transition-state theory on HSE06-D3(BJ)//r2SCAN+rVV10 gives (1,3-cyclohexadiene)(methylcyclopentadienyl)iridium adsorbed on amorphous SiO2 with 4.1×10¹⁴ OH/cm² (1.45 nm² supercell, gas pressure 10 Pa) (remark: not checked against measurements; one patch of a glass that a learned potential made; the slab has a lower form) a base-10 logarithm of the equilibrium fractional coverage of the intact adsorbate at 250 °C, without reactions of -3.6.
transition-state theory on rev-vdW-DF2//r2SCAN+rVV10 gives diethylzinc adsorbed on a full inhibitor layer of butanethiol (bound by BuSH → C4H9S* + ½ H2; 5.6 per nm²), less one molecule per cell, on bare TiN(100) (1.78 nm² cell, gas at 10 Pa) (remark: not checked against measurements; the reference layer relaxed to a lower form; with estimated vibrations) a base-10 logarithm of the equilibrium fractional coverage of the intact adsorbate at 250 °C, without reactions of -9.6.
transition-state theory on r2SCAN+rVV10 predicts that H2 adsorbed on amorphous Si3N4 with 4.3 NH2 and 4.3 NH per nm², carrying the product of N-H* + MoCp2H2 → N-MoH2(C5H5)* + CpH (1.16 nm² supercell, gas pressure 10 Pa) (remark: not checked against measurements; includes a rearrangement of the surface; one patch of a glass that a learned potential made; the slab has a lower form) has a base-10 logarithm of the equilibrium fractional coverage of the intact adsorbate at 250 °C, without reactions of -9.5.
transition-state theory on optB88-vdW//r2SCAN+rVV10 predicts that bis(ethylcyclopentadienyl)ruthenium adsorbed on a full inhibitor layer of butyl(dimethylamino)dimethylsilane (bound by SiMe2(nBu)(NMe2) → SiC8H20N* + ½ H2; 1.3 per nm²), less one molecule per cell, on bare Cu(111) (1.48 nm² cell, gas at 10 Pa) (remark: not checked against measurements; with estimated vibrations) has a base-10 logarithm of the equilibrium fractional coverage of the intact adsorbate at 250 °C, without reactions of -3.3.
transition-state theory on rev-vdW-DF2//r2SCAN+rVV10 gives bis(ethylbenzene)molybdenum adsorbed on clean (001) surface of C54-TiSi2 (1.57 nm² supercell, gas pressure 10 Pa) (remark: not checked against measurements; a structure isn't fully relaxed; the adsorbed molecule has a nearly broken bond; the slab has a lower form) a base-10 logarithm of the equilibrium fractional coverage of the intact adsorbate at 250 °C, without reactions of 0.0.
transition-state theory on optB88-vdW//r2SCAN+rVV10 gives bis(acetylacetonato)dicarbonylruthenium adsorbed on a full inhibitor layer of acetic acid (bound by AcOH → C2H3O2* + ½ H2; 7.6 per nm²) on bare Ru(0001) (1.57 nm² cell, gas at 10 Pa) (remark: not checked against measurements; with estimated vibrations) a base-10 logarithm of the equilibrium fractional coverage of the intact adsorbate at 250 °C, without reactions of -8.9.
transition-state theory on ωB97M-V//r2SCAN+rVV10 predicts that H2 adsorbed on amorphous Ta2O5 with an OH density of 4.7 per nm², holding the product of O-H* + MoOCl4 → O-MoOCl3* + HCl (1.27 nm² supercell, gas pressure 10 Pa) (remark: not checked against measurements; one patch of a glass that a learned potential made; the precursor's own reaction is doubtful; the slab has a lower form) has a base-10 logarithm of the equilibrium fractional coverage of the intact adsorbate at 250 °C, without reactions of -7.7.
transition-state theory on rev-vdW-DF2//r2SCAN+rVV10 predicts that tetrakis(dimethylamido)hafnium adsorbed on a full inhibitor layer of imidazole (bound by imidazole + OH* → C3H3N2* + H2O; 3.3 per nm²), less one molecule per cell, on amorphous HfO2 with 6.7×10¹⁴ OH/cm² (1.19 nm² supercell, gas pressure 10 Pa) (remark: not checked against measurements; a better pose may have been missed; one patch of a glass that a learned potential made; with estimated vibrations) has a base-10 logarithm of the equilibrium fractional coverage of the intact adsorbate at 250 °C, without reactions of -5.9.
transition-state theory on rev-vdW-DF2//r2SCAN+rVV10 predicts that dicarbonyl(methylcyclopentadienyl)(nitrosyl)molybdenum adsorbed on a full inhibitor layer of aniline (bound by aniline → C6H6N* + ½ H2; 2.7 per nm²) on clean W(110) surface (1.48 nm² supercell, gas pressure 10 Pa) (remark: not checked against measurements; with estimated vibrations) has a base-10 logarithm of the equilibrium fractional coverage of the intact adsorbate at 250 °C, without reactions of -7.6.
transition-state theory on optB88-vdW//r2SCAN+rVV10 gives HfCl4 adsorbed on a full inhibitor layer of butanal (bound by butanal → C4H7O* + ½ H2; 5.4 per nm²), less one molecule per cell, on clean Pt(111) surface (1.67 nm² supercell, gas pressure 10 Pa) (remark: not checked against measurements; the reference layer relaxed to a lower form; with estimated vibrations) a base-10 logarithm of the equilibrium fractional coverage of the intact adsorbate at 250 °C, without reactions of -3.7.
transition-state theory on r2SCAN+rVV10 gives (2,4-dimethylpentadienyl)(ethylcyclopentadienyl)ruthenium adsorbed on amorphous WO3 with 4.1 OH per nm² (a model of tungsten's native oxide) (1.46 nm² cell, gas at 10 Pa) (remark: not checked against measurements; one patch of a glass that a learned potential made) a base-10 logarithm of the equilibrium fractional coverage of the intact adsorbate at 250 °C, without reactions of -4.9.
transition-state theory on r2SCAN+rVV10 gives tetrakis(dimethylamido)hafnium adsorbed on a full inhibitor layer of (dimethylamino)trimethylsilane (bound by SiMe3(NMe2) → SiC4H12N* + CH3*; 1.1 per nm²) on bare WC(0001), ending in W (0.88 nm² cell, gas at 10 Pa) (remark: not checked against measurements; with estimated vibrations) a base-10 logarithm of the equilibrium fractional coverage of the intact adsorbate at 250 °C, without reactions of -6.3.
transition-state theory on rev-vdW-DF2//r2SCAN+rVV10 gives H2 adsorbed on a full inhibitor layer of 1-octanethiol (bound by OctSH + OH* → C8H17S* + H2O; 4.5 per nm²) on amorphous Al2O3 with 7.2 OH per nm² (1.11 nm² cell, gas at 10 Pa) (remark: r2SCAN+rVV10 missed its lab check on layers' densities and losses; one patch of a glass that a learned potential made; the slab has a lower form) a base-10 logarithm of the equilibrium fractional coverage of the intact adsorbate at 250 °C, without reactions of -9.3.
transition-state theory on r2SCAN+rVV10 gives bis(ethylcyclopentadienyl)ruthenium adsorbed on a full inhibitor layer of aniline (bound by aniline → C6H6N* + ½ H2; 3.9 per nm²), less one molecule per cell, on Mo(110), with half a layer of O in threefold hollows (2×1) (1.82 nm² cell, gas at 10 Pa) (remark: not checked against measurements; with estimated vibrations) a base-10 logarithm of the equilibrium fractional coverage of the intact adsorbate at 250 °C, without reactions of -7.4.
transition-state theory on HSE06-D3(BJ)//r2SCAN+rVV10 predicts that bis(ethylcyclopentadienyl)ruthenium adsorbed on a full inhibitor layer of aniline (bound by aniline + OH* → C6H6N* + H2O; 3.3 per nm²), less one molecule per cell, on hexagonal-phase La2O3(0001) hydroxylated to 10.0 OH groups/nm² (1.20 nm² supercell, gas pressure 10 Pa) (remark: not checked against measurements; the slab has a lower form; the surface has many forms, and lower ones may exist; with estimated vibrations) has a base-10 logarithm of the equilibrium fractional coverage of the intact adsorbate at 250 °C, without reactions of -5.0.